First-principles data

When the (H_i–In_Hf) defect complex in monoclinic hafnium oxide (space group P2_1/c) (charge -1, spin 1/2, about C1 symmetry, nucleus: Hf with 7 O at 2.04 to 2.24 Å, 3.54 Å from the atom with the most spin) is calculated with DD-PBE0 on HSE06 geometries (remark: this charge is never the stable one), the Voronoi spin population of the atom is 0.011 electrons. We ran PBEsol on HSE06 geometries on the (Sn_Si–Hf_Si) defect complex in alpha-quartz silica (space group P3_221) (charge +1, spin 1/2, about C1 symmetry, nucleus: Si with 4 O at 1.59 to 1.63 Å, 3.71 Å from the atom with the most spin, mean of 2 alike) and found that its Voronoi spin population of the atom is 0.000 electrons. We ran HSE06 on the (P_Si–Mg_Si) defect complex in beta-silicon nitride (charge +1, spin 1, about C1 symmetry, nucleus: P with 4 N at 1.57 to 1.69 Å, part of the defect, 3.58 Å from the atom with the most spin) and found that its Voronoi spin population of the atom is 0.001 electrons, its N_p↑ − N_p↓ in the atom's PAW sphere is -0.001 electrons and its atomic d spin population ρ_d (PAW sphere) is 0.001 electrons. We ran PBEsol on HSE06 geometries on the Hg_Si defect in zincblende SiGe (space group F-43m) (an ordered alloy, charge -1, spin 1/2, about Cs symmetry, nucleus: Ge with 3 Si at 2.36 to 2.39 Å and 1 Hg at 2.51 Å, 4.1 Å from the atom with the most spin, mean of 2 alike) (remark: sensitive to the k-mesh) and found that its Voronoi spin population of the atom is 0.033 electrons. We ran DD-PBE0 on HSE06 geometries on the (Sb_Si–Au_Si) defect complex in diamond cubic silicon (charge 0, spin 1, about C3v symmetry, nucleus: Si with 4 Si at 2.36 Å, 7.69 Å from the atom with the most spin, mean of 6 alike) (remark: the ground state is unsure) and found that its Voronoi spin population of the atom is 0.015 electrons. We ran PBEsol on HSE06 geometries on the (F_O–Al_Si) defect complex in disilicon dinitride oxide (space group Cmc2_1) (charge -1, spin 1/2, about C1 symmetry, nucleus: Si with 3 N at 1.75 to 1.78 Å and 1 F at 1.93 Å, with the most spin) (remark: this charge is never the stable one) and found that its Voronoi spin population of the atom is 0.409 electrons. We ran PBEsol on HSE06 geometries on the (Ga_Sn–Ga_Sn) defect complex in rutile tin dioxide (charge -1, spin 1/2, about Cs symmetry, nucleus: Sn with 6 O at 2.06 to 2.08 Å, 4.68 Å from the atom with the most spin) and found that its Voronoi spin population of the atom is -0.001 electrons. When the Cu_La defect in hexagonal lanthanum oxide (space group P-3m1) (charge +1, spin 1/2, about C1 symmetry, nucleus: La with 7 O at 2.33 to 2.78 Å, 2.78 Å from the atom with the most spin) is calculated with HSE06 (remark: a lower, rearranged state exists), the Voronoi spin population of the atom is -0.005 electrons, the N_p↑ − N_p↓ in the atom's PAW sphere is -0.001 electrons, the atomic d spin population ρ_d (PAW sphere) is -0.002 electrons and the f-electron spin density integrated over the atomic PAW sphere is -0.001 electrons. We ran PBEsol on HSE06 geometries on the Al_Y defect in cubic yttrium oxide (space group Ia-3) (charge -1, spin 1/2, on the Y site with 6 O at a mean 2.28 Å, about C1 symmetry, nucleus: Y with 6 O at 2.22 to 2.47 Å, 3.77 Å from the atom with the most spin) and found that its Voronoi spin population of the atom is 0.165 electrons. We ran r2SCAN on HSE06 geometries on the Fe_Ti defect in rutile titanium dioxide (space group P4_2/mnm) (charge -1, spin 5/2, about D2h symmetry, nucleus: Ti with 6 O at 1.92 to 2.00 Å, 2.96 Å from the atom with the most spin, mean of 2 alike) and found that its Voronoi spin population of the atom is 0.003 electrons. We ran r2SCAN on HSE06 geometries on a complex of a vanadium-on-Si substitution and a Cl-on-C substitution in 4H-silicon carbide (space group P6_3mc) (4H polytype, charge -1, spin 3/2, on the hexagonal site of C and the hexagonal site of Si, about Cs symmetry, nucleus: Si with 4 C at 1.85 to 1.90 Å, 2.78 Å from the atom with the most spin, mean of 2 alike) and found that its Voronoi spin population of the atom is 0.069 electrons. When the (Ta_Zr–Ca_Zr) defect complex in monoclinic zirconia (charge 0, spin 1/2, about C1 symmetry, nucleus: Ta with 7 O at 1.85 to 2.27 Å, part of the defect, 4.4 Å from the atom with the most spin) is calculated with HSE06 (remark: this charge is never the stable one), the Voronoi spin population of the atom is 0.000 electrons. When the Cr_C defect in diamond (carbon) (charge -1, spin 1/2, about D2d symmetry, nucleus: C with 3 C at 1.50 Å and 1 Cr at 1.78 Å, 1.78 Å from the atom with the most spin, mean of 4 alike) is calculated with r2SCAN on HSE06 geometries, the Voronoi spin population of the atom is -0.004 electrons. We ran HSE06 on the Ni_Hf defect in hafnon (hafnium silicate) (charge -2, spin 1, about C2v symmetry, nucleus: Ni with 6 O at 2.07 to 2.20 Å, part of the defect and with the most spin) and found that its Voronoi spin population of the atom is 1.809 electrons, its integrated s spin density inside the atomic PAW sphere is 0.005 electrons, its N_p↑ − N_p↓ in the atom's PAW sphere is 0.002 electrons and its atomic d spin population ρ_d (PAW sphere) is 1.778 electrons. When Ga on Hf's site next to Ta on Hf's site in HfZrO4 (space group Pc) (polar orthorhombic phase, Hf and Zr in alternate (001) planes, charge +1, spin 1/2, about C1 symmetry, nucleus: Hf with 7 O at 2.03 to 2.37 Å, 2.37 Å from the atom with the most spin) is calculated with DD-PBE0 on HSE06 geometries (remark: a lower, rearranged state exists), the Voronoi spin population of the atom is -0.009 electrons. When the (V_P–Si_Ga) defect complex in zincblende gallium phosphide (space group F-43m) (charge -1, spin 1/2, about C1 symmetry, nucleus: Ga with 3 P at 2.39 to 2.41 Å, with the most spin) is calculated with DD-PBE0 on HSE06 geometries (remark: a lower, rearranged state exists), the Voronoi spin population of the atom is 0.368 electrons. We ran HSE06 on P on In's site next to P on In's site in zinc-blende InP (space group F-43m) (charge +1, spin 1/2, about C1 symmetry, nucleus: P with 3 P at 2.18 to 2.26 Å, part of the defect, 2.63 Å from the atom with the most spin) (remark: this charge is never the stable one) and found that its Voronoi spin population of the atom is 0.228 electrons, its integrated s spin density inside the atomic PAW sphere is 0.079 electrons, its N_p↑ − N_p↓ in the atom's PAW sphere is 0.096 electrons and its atomic d spin population ρ_d (PAW sphere) is 0.002 electrons. We ran PBEsol on HSE06 geometries on Ir on Al's site in α-Al2O3 (space group R-3c) (charge +2, spin 1, about C1 symmetry, nucleus: Ir with 6 O at 1.87 to 1.98 Å, part of the defect and with the most spin) and found that its Voronoi spin population of the atom is 1.045 electrons. We ran r2SCAN on HSE06 geometries on the (V_Al–Y_Al) defect complex in wurtzite aluminum nitride (charge -1, spin 1, about Cs symmetry, nucleus: Y with 5 N at 2.10 to 2.59 Å, part of the defect, 4.19 Å from the atom with the most spin) and found that its Voronoi spin population of the atom is 0.007 electrons. We ran DD-PBE0 on HSE06 geometries on the Pd_Ga defect in zincblende gallium arsenide (space group F-43m) (charge -1, spin 1, about C3v symmetry, nucleus: Ga with 4 As at 2.41 to 2.47 Å, 3.95 Å from the atom with the most spin, mean of 3 alike) (remark: the ground state is unsure; sensitive to the k-mesh) and found that its Voronoi spin population of the atom is 0.013 electrons. We ran PBEsol on HSE06 geometries on the (V_N–Cd_Ga) defect complex in wurtzite gallium nitride (space group P6_3mc) (charge +1, spin 1/2, about Cs symmetry, nucleus: Cd with 3 N at 2.17 to 2.18 Å, part of the defect and with the most spin) (remark: this charge is never the stable one) and found that its Voronoi spin population of the atom is 0.153 electrons. When the (N_B–Al_B) defect complex in hexagonal boron nitride (at the measured lattice, charge +1, spin 1/2, about C1 symmetry, nucleus: Al with 4 N at 1.74 to 2.04 Å, part of the defect, 2.75 Å from the atom with the most spin) is calculated with DD-PBE0 on HSE06 geometries, the Voronoi spin population of the atom is 0.013 electrons. We ran HSE06 on the (F_O–F_O) defect complex in zircon-type ZrSiO4 (charge +1, spin 1/2, about C2 symmetry, nucleus: Si with 4 O at 1.61 to 1.63 Å, 3.6 Å from the atom with the most spin, mean of 2 alike) (remark: this charge is never the stable one) and found that its Voronoi spin population of the atom is 0.005 electrons, its N_p↑ − N_p↓ in the atom's PAW sphere is 0.002 electrons and its atomic d spin population ρ_d (PAW sphere) is 0.002 electrons. When Fe on Ga's site next to Li on Ga's site in β-Ga2O3 (space group C2/m) (charge +1, spin 3, on the Ga site with 4 O at a mean 1.84 Å and the Ga site with 6 O at a mean 2.00 Å, about C1 symmetry, nucleus: Ga with 4 O at 1.82 to 1.90 Å, 5.42 Å from the atom with the most spin) is calculated with DD-PBE0 on HSE06 geometries, the Voronoi spin population of the atom is -0.006 electrons.